Calculated properties

At the r²SCAN level, F$_{i}$ migration in bcc elemental tantalum (path: the lowest for long-range travel) (remark: the same calculation in PBEsol missed its lab check) shows a lowest eigenvalue of the saddle-point elastic dipole tensor relative to the orientation-averaged ground state (positive for lattice expansion) of 0.8 eV, a ΔP$_2$ (ΔP$_1$ ≤ ΔP$_2$ ≤ ΔP$_3$), principal values of the saddle-point elastic dipole minus the orientation-averaged ground-state dipole, positive = expansive of 3.1 eV and a ΔP$_{max}$, largest principal elastic dipole of the transition state after subtracting the orientation-averaged ground-state dipole (positive for dilatation of the crystal) of 3.1 eV. At the r2SCAN+rVV10 level, Si-doped m-ZrO$_2$ (space group P21/c), 3.12 cat.% Si, with uncompensated O vacancies at 1.56% of O sites (cell and ions relaxed to zero stress, single Zr$_{31}$SiO$_{63}$ SQS cell) (remark: not checked against measurements) shows a smallest pseudocubic lattice constant of 5.128 angstrom, a pseudocubic lattice parameter b$_{pc}$, with a$_{pc}$ ≤ b$_{pc}$ ≤ c$_{pc}$ of 5.190 angstrom and a maximum pseudocubic lattice parameter of 5.320 angstrom. According to PBEsol on HSE06 geometries, P replacing N in β-trisilicon tetranitride in P6$_3$/m (charge -1, spin 1/2, on the N site with 3 Si at a mean 1.74 Å, about C1 symmetry, nucleus: N with 3 Si at 1.70 to 1.75 Å, 1.75 Å from the atom with the most spin) (remark: this charge is never the stable one; the sign means little, as η is near 1) has a ¹⁴N nuclear quadrupole coupling constant of -1.35 MHz. According to harmonic transition-state theory on r2SCAN+rVV10//rev-vdW-DF2, the reaction Ru(tmm)(CO)2* → Ru(tmm)(CO)* + CO* on Al-terminated RuAl(100) (tmm: trimethylenemethane) (remark: the same calculation in rev-vdW-DF2 missed its lab check on barriers; a bond is so stretched that an adsorbate may be little more than its pieces; the barrier may be far too high, as the path may not begin at the reactant's lowest pose) has a log₁₀ of the forward rate constant k$_f$ (s⁻¹) at 200 °C of -2.9, a log₁₀ of the forward rate constant k$_f$ (s⁻¹) at 300 °C of -0.3 and a log₁₀ of the forward rate constant k$_f$ (s⁻¹) at 400 °C of 1.5. At the HISS level, an interstitial O2 molecule in amorphous In-Ga-Zn oxide (In:Ga:Zn = 3:1:1) (at a site beside a void where it rests at charge 0 as a triplet O2 molecule, with O bonded to no metal, and O bonded to no metal, Fermi level at the conduction band minimum, against O2 gas) (remark: a learned potential made the glass; not checked against measurements, and a related check on crystals missed; without dispersion; one site in one model) shows an E$_f$ (q = -2) of -0.30 eV. At the RPBE level, an O₂Si≡Si• centre near the SiO$_2$/Si(111) interface (1.4 Å into the amorphous SiO2 from interface 1, total charge 0, reaction: Si• + NH3 → Si-NH2 + H) (remark: one path at one site in one model; the released atom ends up bonded, not free; an end point may not be fully relaxed; the path dips below its end; not checked against measurements) shows a final-state energy relative to the isolated neutral dangling bond and gas-phase NH$_3$ of -0.03 eV. At the CCSD(T)//ωB97X-D3(BJ) level, gaseous MgH(NMe2) (name: (dimethylamido)hydridomagnesium) (remark: not checked against measurements) shows a VIE of 7.60 eV, an adiabatic ionization energy of 7.35 eV, an adiabatic electron affinity EA_ad of 0.29 eV and an anion vertical electron detachment energy (VEDE) of 0.83 eV. Measurements on VF3 (R-3c) find a formation enthalpy of -319 kcal/mol (298 K). At the r2SCAN+rVV10//rev-vdW-DF2 level, vanadium trifluoride in R$\bar{3}$c (remark: not checked against measurements; open d shells are described poorly without a U) shows an enthalpy of formation of -3.32 eV atom⁻¹. At the r2SCAN+rVV10 on rescaled rev-vdW-DF2 geometries level, a single Ni-for-Al substitution 2.1 Å under the mixed Al–Co termination of CoAl(110) (remark: the same calculation in rev-vdW-DF2 missed its lab check on pure metals; the slab may have a lower magnetic state; magnetic, but relaxed without spin) shows an E$_f$(Ni_Al) referenced to solid Al and FM bulk Ni of 1.97 eV and an E$_{seg}$ (vs. equivalent site 4.1 Å deep, negative when this site is preferred) of -0.11 eV. At the LDA level, a 3-layer stack of BN in Ab Bc Cb stacking (anion positions in capital letters, lowest atomic plane first) (remark: not checked against measurements; the LDA lacks long-range dispersion) shows an interlayer binding energy E$_b$ per interface of 10.14 meV/Å². According to r2SCAN+rVV10, Y,Ge-codoped polar orthorhombic (Pca2_1) Hf$_{0.5}$Zr$_{0.5}$O$_2$ with Y on 12.5% and Ge on 6.25% of the cation sites and compensating vacancies on 3.12% of the O sites (zero stress, single Hf$_{13}$Zr$_{13}$Y$_4$Ge$_2$O$_{62}$ SQS, single domain, axis 1 ∥ long axis, axis 3 ∥ P (fluorite reference)) has a clamped-ion C33 of 427 GPa. According to DD-r2SCAN, Pt on Si's site next to interstitial Na in diamond cubic Si in Fd-3m (net spin 1 μB at charge +2 and 0 μB at charge +1) (remark: the spin is unsure; the pair isn't bound at some charges) has a ΔQ in the one-dimensional configuration coordinate diagram (+2/+1) of 2.14 amu^½ Å and a maximum ionic displacement between the +2 and +1 charge states of 0.14 angstrom. At the r²SCAN level, an excess Rh atom in non-crystalline Ru$_{50}$Zr$_{50}$ (geometry-optimized from the largest cavities, site average) (remark: a learned potential made the glass) shows a Bader charge of Rh at its equilibrium site of -1.33 e, a Rh Bader volume at the local minimum of 21.2 Å^3, a magnetic moment of Rh at rest (not at a saddle point) of 0.0 μ_B and a nearest-neighbor distance of Rh in the relaxed structure of 2.57 angstrom. At the PBEsol on r2SCAN+rVV10 geometries level, B on the Ga site at the 180° domain boundary on the (10$\bar{1}$0) plane in wurtzite GaN (IDB*-type inversion domain wall (zigzag), defect in the 0 charge state, areal defect density 1/99 Å⁻²) (remark: not checked against measurements) shows an E$_b$ to the domain wall (positive if attractive) of 0.171 eV and an energy difference between the two domains (absolute value) of 0.000 eV. According to r2SCAN+rVV10, the reaction Ru(PhEt)(Et-chd) → C16H21Ru* + H* (by C-H scission; Ru(PhEt)(Et-chd) = (1-ethyl-1,4-cyclohexadiene)(ethylbenzene)ruthenium) on clean (110) surface of tungsten (1.13 nm² surface unit cell) (remark: this method missed its lab check on barriers; crowded by its periodic images; the adsorbed molecule has a nearly broken bond) has an activation energy from the adsorbed state of 0.37 eV. At the scalar-relativistic Hartree-Fock level, a neutral Rb atom interacting with a neutral Zr atom in vacuum (ΔE = E$_{pair}$ − ΣE_atom, lowest electronic state identified) (remark: not checked against measurements) shows a V(r = 1.3 Å) of 68.45 eV, a V(r = 1.4 Å) of 48.14 eV, a V(r = 1.5 Å) of 34.34 eV, a V(r = 1.6 Å) of 24.52 eV, a V(r = 1.8 Å) of 12.67 eV and a V(r = 2 Å) of 6.695 eV. According to ωB97M-V//PBE0-D3(BJ), the gas-phase reaction CH3NHCHCH2 → CH3NH2 + C2H2 (remark: not checked against measurements) has a ΔH$_{rxn}$ at 298 K of 161.8 kJ mol⁻¹. According to HSE06 ΔSCF on r2SCAN geometries, a Ga atom (neighbours O at 1.84, 1.85, 1.85 and 1.90 Å; nearest metal Ga at 2.82 Å; 2.01 Å from the defect) at an O vacancy (charge +2; the missing O was bonded to 3 Ga; nearest metals Ga at 2.0 Å, Ga at 2.1 Å, Ga at 2.7 Å, Ga at 3.0 Å and Ga at 3.0 Å) in Ga$_2$O$_3$ in the amorphous phase (remark: not checked against measurements; a learned potential made the glass; without the cell's charged background, about 0.2 eV higher per unit of positive charge) has a Ga 2p binding energy relative to the average for gallium in the defect-free film of 0.19 eV. At the DD-RSH-CAM level, Zr on B's site in Al7BN8 in Cm (an ordered alloy) shows a r$_{min}$(Zr–N), charge state q = +1 of 2.05 angstrom, a displacement of Zr from the lattice site in charge state +1 of 0.18 angstrom, a r$_{min}$(Zr–N), charge state q = 0 of 2.09 angstrom, a displacement of Zr from the lattice site in charge state 0 of 0.33 angstrom, a r$_{min}$(Zr–N), charge state q = -1 of 2.05 angstrom and a displacement of Zr from the lattice site in charge state -1 of 0.20 angstrom. According to rev-vdW-DF2, C$_6$H$_6$ adsorbed on the Mo (110) facet (remark: this method missed its lab check on binding energies) has a ΔG$_{ads}$ (harmonic approximation, 200 °C, 10 Pa) of -1.34 eV, a ΔG$_{ads}$ (harmonic approximation, 300 °C, 10 Pa) of -1.09 eV and a ΔG$_{ads}$ (harmonic approximation, 400 °C, 10 Pa) of -0.83 eV. According to HSE06, the magnesium aluminum silicide MgAlSi in Pnma (r2SCAN-optimized geometry with lattice parameters b < a < c) has a ballistic-limit conductance per cross-sectional area, current crossing the (111) plane of 0.562 ×10¹⁵ S/m². According to HSE06, wurtzite AlN with Mg on 4.17% of the cation sites and Ta on 2.08% of the cation sites (stress-free, one quasi-random Al45Mg2TaN48 cell, single domain) (remark: not checked against measurements) has a stress-form piezoelectric constant (e33) of 1.64 C/m², a stress-form piezoelectric constant (e31) of -0.61 C/m², a stress-form piezoelectric constant (e15) of -0.31 C/m² and an e31,f of -1.13 C/m². At the r2SCAN+rVV10 level, the etch step *ZrF4 + *O + HF(g) + HF(g) → *ZrF4-F + *O-H + HF(g) (HF splitting its H-F bond over ZrF4 and O, with a second HF as the proton's relay) on fluorinated monoclinic ZrO2(-111), with 18.0 F per nm² (at a site with one Zr that starts bonded to O at 1.97, O at 1.99, O at 2.24, F at 2.02, F at 2.07, F at 2.16 and F at 2.36 Å, 1.33 nm² cell) (remark: not checked against measurements; the surface is metastable, as it has a lower form) shows an E$_{coads}$ (both molecules before reaction, negative when bound) of -1.34 eV, an energy of reaction for infinitely separated reactants and products of 0.36 eV, an adsorbed product complex energy with respect to the isolated reactants of -0.20 eV and a desorption energy of the gas-phase product of 0.56 eV. At the ωB97X-D3(BJ) level, gaseous MoO(SiH3)(OH)Br2 shows a net dipole moment of 1.37 D.